First-principles data

We ran HSE06 on monoclinic PbGe3Se4 (space group Pm, monoclinic) (remark: doubtful: it includes the strain energy of another functional's geometry) and found that its energy relative to the composition-weighted average of GeSe and PbSe in their R-3m forms is 26.88 meV/atom.